Computed values

near-interfacial oxygen vacancy in the SiO₂/Si(001) system, 3.9 Å into the amorphous SiO₂ from interface 2, site bonded to 2 Si, EF at the VBM of Si, vs. O₂ molecules by HISS (remark: one site in one model; not checked against measurements) => E^f (q = 0) 5.97 eV
Ru(cyclo[C(CH₂CH₂)CHCHCHCH])(ads) on ruthenium (101̄1) by RPBE//rev-vdW-DF2 (remark: the same calculation in rev-vdW-DF2 missed its lab check) => formation energy E_f with respect to solid ruthenium and gaseous CH₄ and H₂ 7.83 eV
self-adatom on bcc Mo(111), non-reconstructed surface by r2SCAN meta-GGA (remark: not checked against measurements; this ideal face wouldn't be stable in equilibrium) => formation energy relative to the bulk 0.10 eV
SiH2N(C(CH3)(NCH3))(CH3) adsorbed on Cu(111) by r²SCAN+rVV10//rev-vdW-DF2 (remark: the same calculation in rev-vdW-DF2 missed its lab check) => E_form using CH₄, NH₃, SiH₄ and H₂ gases as references 3.16 eV